Calculated properties

## amorphous InGaZnO4, O atom (neighbours Zn at 1.98 Å (which has 4 O), In at 2.08 Å (5 O), In at 2.13 Å (4 O), Ga at 2.32 Å (4 O); 2.23 Å from the defect) at an O vacancy (charge 0; the missing O was bonded to 1 In, 2 Ga and 1 Zn; nearest metals Ga at 1.5 Å, Ga at 1.7 Å, Zn at 2.2 Å, In at 2.4 Å and Ga at 3.5 Å), 1 eV broadening, energy scale calibrated to ZnO's measured peak
r²SCAN with a full core hole results
remark: such values missed their lab check; a learned potential made the glass
O K-edge onset energy (σ = 0.25 Mb): 531.27 eV
O K-edge XAS centroid (528–548 eV): 538.18 eV
energy position of peak 1 of 3 in the O K-edge X-ray absorption near-edge structure: 533.1 eV
position of the 2nd of 3 oxygen K-edge absorption peaks: 537.3 eV
hν at O K-edge XAS peak 3 of 3: 540.9 eV